one-shot HSE06 on r2SCAN+rVV10 orbitals and geometries predicts that a free-standing (101) film of 4 cation layers cut from polar orthorhombic (Pmn21) HfO2 (indexed on a 3.4 × 5.1 × 3.8 Å cell, bare, faces named by its polarization as cut) (remark: not checked against measurements; the film left that phase as it relaxed, and what it became depends on the search; the k-mesh can miss a band edge) has an ionisation energy (polarization's positive face) of 8.22 eV, an ionisation energy (polarization's negative face) of 8.22 eV, an electron affinity (polarization's positive face) of 2.81 eV, an electron affinity (polarization's negative face) of 2.81 eV and a calculated band gap (counting any surface states) of 5.41 eV.